formula; symmetry; method; magnetic moment per atom [Bohr magnetons per atom]
tantalum telluride (Ta2Te3); C2/m; optB86b-vdW; 0.0